freestanding (001)-oriented brookite (Pbca) TiO2 film 2 cation layers thick, orientation given in the axes of a 9.2 × 5.4 × 5.1 Å cell, both faces clean / r2SCAN+rVV10 (remark: not checked against measurements; the film left that phase as it relaxed, and what it became depends on the search; these methods wrongly put other TiO2 phases below rutile) / energy relative to the bulk rutile (P42/mnm) phase 726.6 meV per cation